compound & space group & case & method & result \\
\hline
MgGa2F6 & C2/c & - & HSE06 & computed least direct gap 5.48 eV; computed band gap with spin-orbit coupling 5.46 eV \\
tetragonal KNi2S2 & #139 & - & r2SCAN & reflectance (450 nm) 45 %; reflectance (550 nm) 31 %; reflectance (633 nm) 25 %; reflectance (650 nm) 25 % \\
cubic MgNbIrZn & #216 & Ir-193 Moessbauer spectrometry & r2SCAN & isomer shift against Ir metal (Ir) 1.46 mm/s; quadrupole splitting (Ir) 0.00 mm/s \\
orthorhombic CoNi14Pt & #38 & - & r2SCAN & mean Bader basin volume (Co) 10.1 Å³; mean Bader basin volume (Ni) 10.6 Å³; mean Bader basin volume (Pt) 16.0 Å³ \\
CsBe2GaF8 & R-3m & - & r2SCAN & hole mass (in the ab plane) 6.2 m_e; hole mass (along c) 5.1 m_e \\
Rb2LaNb2O7 & Cmcm & - & r2SCAN & nearest neighbours (Nb–O) 1.84 Å; nearest neighbours (La–O) 2.49 Å; nearest neighbours (Rb–O) 2.82 Å \\
tetragonal LiBi & #123 & - & r2SCAN & electrons per atom (filled shells, Bi 6s) 1.8; band centre from the Fermi level (filled shells, Bi 6s) -10.84 eV; electrons per atom (filled shells, Bi 6p) 3.7; band centre from the Fermi level (filled shells, Bi 6p) -2.52 eV \\
orthorhombic NaFeTiO4 & #26 & - & r2SCAN+U & nearest neighbours (Ti–O) 1.93 Å; nearest neighbours (Fe–O) 2.00 Å; nearest neighbours (Na–O) 2.38 Å \\